First-principles data

* Ti5Si3 (P63/mcm), V migration by the interstitial mechanism: PBEsol on r2SCAN geometries magnetic moment of V at the transition state 0 μ_B